| Crystal | Symmetry | System | Functional | Remark | Result |
|---|---|---|---|---|---|
| Ti3AuN | Cmcm | C substituting for N, 1 in 6 | DFT-HSE06 | - | mean density of states in a window of roughly ±0.4 eV centred on E_F 0.509 states/eV per atom |
| orthorhombic Ca₂NiZn₇ | #21 | Ag at the Zn position (Ag_Zn) (site 2 of 5), 1 of 21 replaced | DFT-r2SCAN | doubtful | mean density of states in a window of roughly ±0.4 eV centred on E_F 0.441 states/eV per atom |
| rhombohedral Mg₄Ag₃ | #148 | neutral vacant Mg site (Va_Mg) (next to 6 Ag and 8 Mg), 28 atoms per supercell | OFR2 | - | mean density of states in a window of roughly ±0.4 eV centred on E_F 0.321 states/eV per atom |
| YScAgIn | F-43m | - | vdW-DF3-opt1 | - | mean density of states in a window of roughly ±0.4 eV centred on E_F 0.881 states/eV per atom |
| orthorhombic Li₅Cu | #38 | - | r2SCAN+SOC | - | mean density of states in a window of roughly ±0.4 eV centred on E_F 0.377 states/eV per atom |
| monoclinic SrCu₃ | #12 | - | BEEF-vdW | - | mean density of states in a window of roughly ±0.4 eV centred on E_F 0.442 states/eV per atom |
| LaTa2N4 | Cmcm | Hf substituting for La, 1 in 6 | DFT-PBEsol | - | mean density of states in a window of roughly ±0.4 eV centred on E_F 0.186 states/eV per atom |
| Nb12PtSn3 | Pmmm | neutral Sn vacancy (site 1 of 2), 32-atom cell | DFT-HSE06 | - | mean density of states in a window of roughly ±0.4 eV centred on E_F 0.844 states/eV per atom |
| 1T-TaS₂ | - | Cr at the Ta position (Cr_Ta), 1 of 9 replaced | rVV10 | - | mean density of states in a window of roughly ±0.4 eV centred on E_F 0.451 states/eV per atom; spin polarization near the Fermi level -6.39 %; total spin magnetic moment of the cell 2.239 μ_B; largest single-site spin moment (m_max) 2.320 μ_B |
| cubic Nb₈Ta₃AlMo₄ | #221 | - | MS1 | - | mean density of states in a window of roughly ±0.4 eV centred on E_F 0.894 states/eV per atom |
| MgIn12Sn3 | P4/mmm | neutral In vacancy (site 2 of 5), 32-atom cell | r2SCAN+rVV10 | - | mean density of states in a window of roughly ±0.4 eV centred on E_F 0.437 states/eV per atom |
| orthorhombic Sn₅Ge₉ | #44 | Sb at the Sn position (Sb_Sn) (site 3 of 5), 1 of 10 replaced | MGGAC | - | mean density of states in a window of roughly ±0.4 eV centred on E_F 0.201 states/eV per atom |
| cubic ZrNi₄In | #216 | Au at the Ni position (Au_Ni), 1 of 16 replaced | vdW-DF-C09 | - | mean density of states in a window of roughly ±0.4 eV centred on E_F 0.847 states/eV per atom |
| orthorhombic Y₃WO₇ | #20 | Se at the O position (Se_O) (site 2 of 5), 1 of 28 replaced | HSEsol | - | mean density of states in a window of roughly ±0.4 eV centred on E_F 0.001 states/eV per atom |
| Y2ZnAl | Amm2 | Sn substituting for Zn, 1 in 6 | r2SCAN+SOC | - | mean density of states in a window of roughly ±0.4 eV centred on E_F 0.864 states/eV per atom |
| hexagonal LaCo₄B | #191 | - | DFT-HSE06 | doubtful: the cells may be in different spin or electronic states, so their differences needn't come from the stated change | mean density of states in a window of roughly ±0.4 eV centred on E_F 0.519 states/eV per atom; spin polarization near the Fermi level -36.43 %; largest single-site spin moment (m_max) 2.124 μ_B |